Calculated properties

iridium (space group #225), interstitial N, supercell size: 108 sites / r²SCAN / Bader charge of N -0.85 e / shortest N-Ir distance 1.91 Å / coordination number of N 4 / relaxation volume 10.7 Å³ / isotropic value of the elastic dipole tensor 25.2 eV
clean (-111)-oriented monoclinic ZrO2 surface, N atom (in C6H18HfN3; bonded to 2 C and Hf, and to Zr of the surface; one of 2 alike) of the adsorbed product of the step Hf(NMe2)4 → Hf(NMe2)3* + NMe2*, adsorption density 0.75 nm⁻² / r²SCAN on r²SCAN+rVV10 geometries (remark: the product may have lower forms) / Bader charge of N (ground state) -1.34 e / Bader charge of N (with the core hole, counting its charge) -1.23 e / adsorbate's gain of Bader electrons with the core hole (which overstates the charge transfer) 0.23 / range of the initial-state N 1s shifts over the like atoms (highest less lowest) 0.34 eV
wurtzite GaN (space group P63mc), Al on Ga's site, charge 0, atom: N with 1 Al at 1.89 Å and 3 Ga at 1.96 Å, 1.9 Å from the defect / r²SCAN / Bader charge of N (ground state) -1.81 e / change in the Bader charge of N (from the perfect crystal) -0.20 e
amorphous SiO2 with 4.1 Si-CH3 groups/nm², N atom (in a molecule with no bond to the surface; bonded to 2 C and Hf; one of 4 alike) of intact adsorbed Hf(NEtMe)4, adsorption density 0.69 nm⁻² / r²SCAN on r²SCAN+rVV10 geometries (remark: one small patch, and a learned potential made the glass) / Bader charge of N (ground state) -1.30 e / Bader charge of N (with the core hole, counting its charge) -1.20 e / adsorbate's gain of Bader electrons with the core hole (which overstates the charge transfer) 0.05 / range of the initial-state N 1s shifts over the like atoms (highest less lowest) 0.19 eV
pristine AlN (10-10) facet, surface N atom (bonded to 4 Al; 0.1 Å below the adsorbate-free surface's top heavy atom) beside reacted SF6 (split into F3S (on N) and 3 × F (on Al)), adsorption density 1.08 nm⁻² / r²SCAN on r²SCAN+rVV10 geometries (remark: other products may be lower) / Bader charge of N (ground state) -2.39 e / Bader charge of N (with the core hole, counting its charge) -1.75 e
an extra N atom in amorphous Ti37Al27C36, in one cell, at the highest saddle of the easiest endless path, with nearby atoms Al 1.81, Al 1.85, Al 1.93, Ti 2.41 Å away / r²SCAN (remark: a learned potential made the glass) / Bader charge of N -2.49 e / rough partial volume of N 6.3 Å³ / largest displacement of a host atom (one of Al) 0.47 Å
pristine Mo(110), N atom (bonded to H and 2 C, and to Mo of the surface) of intact adsorbed HNMe2, adsorption density 0.89 nm⁻² / r²SCAN on r²SCAN+rVV10 geometries / Bader charge of N (ground state) -1.22 e / Bader charge of N (with the core hole, counting its charge) -1.25 e / adsorbate's gain of Bader electrons with the core hole (which overstates the charge transfer) 0.43
pristine TiN (100) facet, surface N atom (bonded to 5 Ti, and to Hf of the adsorbate; 0.1 Å above the adsorbate-free surface's top heavy atom) beside the adsorbed product of the step HfCp(NMe2)3 → Hf(C5H5)(NMe2)2* + NMe2*, adsorption density 0.86 nm⁻² / r²SCAN on r²SCAN+rVV10 geometries (remark: the program warned about the relaxation's electronic state; the product may have lower forms) / Bader charge of N (ground state) -1.91 e / Bader charge of N (with the core hole, counting its charge) -1.57 e
hydroxylated monoclinic HfO2 (-111) facet with 2.3 terminal OH and 2.3 μ-OH groups per nm², N atom (in C6H17HfN2; bonded to 2 C and Hf) of the adsorbed product of the step O-Hf(NEtMe)3* → O-HfH(NEtMe)2* + MeN=CHMe (earlier: Hf(NEtMe)4 binds at O-H and loses NEtMe as HNEtMe), adsorption density 0.76 nm⁻² / r²SCAN on r²SCAN+rVV10 geometries (remark: the product may have lower forms) / Bader charge of N (ground state) -1.32 e / Bader charge of N (with the core hole, counting its charge) -1.21 e / adsorbate's gain of Bader electrons with the core hole (which overstates the charge transfer) 0.21
beta-trisilicon tetranitride, pair made of Si on the N site and the N vacancy, net charge -2, at the N lattice position having 3 Si atoms 1.73 to 1.74 Å away / r²SCAN / Bader charge of N (one atom 3.8 Å from the defect's centre) -2.29 e / Bader charge of N (one atom 3.9 Å from the defect's centre) -2.33 e / Bader charge of N (one atom 4.1 Å from the defect's centre) -2.31 e / Bader charge of N (one atom 4.4 Å from the defect's centre) -2.30 e
sinoite (disilicon dinitride oxide), O vacancy, q = 0 / r²SCAN (remark: the vacancy's electrons may be shared out unevenly) / Bader charge of N (one atom 3.6 Å from the defect's centre) -2.31 e / Bader charge of Si (mean over 2 atoms 3.6 Å from the defect's centre) 3.12 e
boron nitride (space group #216), N-site C, charge +1, atom: N with 4 B at 1.51 to 1.62 Å, 2.6 Å from the defect / r²SCAN / Bader charge of N (ground state) -2.14 e / change in the Bader charge of N (from the perfect crystal) 0.05 e
pristine Ru(0001), N atom (in C8H24N4Ta; bonded to 2 C and Ta; N-C 1.44 to 1.46 Å, N-Ta 2.05 Å) of reacted Ta(NMe2)5 (split into C8H24N4Ta (on Ru) and C2H6N (on Ru)), adsorption density 0.99 nm⁻² / r²SCAN on r²SCAN+rVV10 geometries (remark: other products may be lower) / Bader charge of N (ground state) -1.22 e / Bader charge of N (with the core hole, counting its charge) -1.18 e / adsorbate's gain of Bader electrons with the core hole (which overstates the charge transfer) 0.77
pristine Co(0001), N atom (in C6H15NSi; bonded to 2 C and Si) of reacted SiH3(NiPr2) (split into C6H15NSi (on Co) and 2 × H (on Co)), adsorption density 1.19 nm⁻² / r²SCAN on r²SCAN+rVV10 geometries (remark: other products may be lower; the hole is probably overscreened in this small cell) / Bader charge of N (with the core hole, counting its charge) -1.34 e / adsorbate's gain of Bader electrons with the core hole (which overstates the charge transfer) 0.73
pristine RuAl (110) facet, N atom (bonded to H, C and N) of intact adsorbed benzotriazole, adsorption density 1.00 nm⁻² / r²SCAN on r²SCAN+rVV10 geometries / Bader charge of N (ground state) -0.92 e / Bader charge of N (with the core hole, counting its charge) -1.02 e / adsorbate's gain of Bader electrons with the core hole (which overstates the charge transfer) 0.82
bixbyite indium sesquioxide, pair made of O-site C and O-site N, charge +3, atom: N with 1 C at 1.29 Å and 3 In at 2.22 to 2.42 Å, part of the defect / r²SCAN / Bader charge of N (ground state) -1.46 e
gaseous trisilylamine (SiH3(NSi2H6)), N atom (bonded to 3 Si), isolated molecular species / r²SCAN on r²SCAN+rVV10 geometries / Bader charge of N (ground state) -2.32 e / Bader charge of N (with the core hole, counting its charge) -1.73 e
wurtzite zinc(II) oxide, pair made of O-site N and the O vacancy, charge -1, atom: N with 4 Zn at 1.91 to 1.93 Å, part of the defect / r²SCAN / Bader charge of N (ground state) -1.47 e
amorphous InGaZnO4 with a surface OH density of 6.9 nm⁻², N atom (in C6H18N3Ti; bonded to 2 C and Ti, and to Ga of the surface) of the adsorbed product of the step O-H* + Ti(NMe2)4 → O-Ti(NMe2)3* + HNMe2, adsorption density 0.86 nm⁻² / r²SCAN on r²SCAN+rVV10 geometries (remark: one small patch, and a learned potential made the glass; the surface is metastable, as it has a lower form; the product may have lower forms) / Bader charge of N (ground state) -1.25 e / Bader charge of N (with the core hole, counting its charge) -1.20 e / adsorbate's gain of Bader electrons with the core hole (which overstates the charge transfer) 0.27
bare C54-TiSi2(001), N atom (bonded to O, and to 2 Si and Ti of the surface) of intact adsorbed NO, coverage 0.64 per nm² / r²SCAN on r²SCAN+rVV10 geometries (remark: the thin slab distorts; the surface is metastable, as it has a lower form; at best metastable, as a reacted form is lower) / Bader charge of N (ground state) -1.24 e / Bader charge of N (with the core hole, counting its charge) -1.07 e / adsorbate's gain of Bader electrons with the core hole (which overstates the charge transfer) 0.65
p(2×2) asymmetric-dimer reconstruction of clean Si(100), N atom (bonded to H, N and C) of intact adsorbed benzotriazole, adsorption density 0.85 nm⁻² / r²SCAN on r²SCAN+rVV10 geometries / Bader charge of N (ground state) -0.84 e
pristine MgO (100) facet, N atom (bonded to 2 C and Hf, and to Mg of the surface; N-C 1.46 Å, N-Hf 2.15 Å, N-surface Mg 2.29 Å; one of 2 alike) of intact adsorbed Hf(NMe2)4, adsorption density 0.71 nm⁻² / r²SCAN on r²SCAN+rVV10 geometries / Bader charge of N (ground state) -1.33 e / Bader charge of N (with the core hole, counting its charge) -1.23 e / adsorbate's gain of Bader electrons with the core hole (which overstates the charge transfer) 0.12
pristine Al(111), N atom (bonded to 2 C and Si, and to Al of the surface) of intact adsorbed SiMe3(NMe2), adsorption density 0.91 nm⁻² / r²SCAN on r²SCAN+rVV10 geometries / Bader charge of N (ground state) -1.57 e
gaseous 1,1-dimethylhydrazine (Me2NNH2), N atom (bonded to 2 H and N), isolated molecular species / r²SCAN on r²SCAN+rVV10 geometries / Bader charge of N (ground state) -0.80 e / Bader charge of N (with the core hole, counting its charge) -0.88 e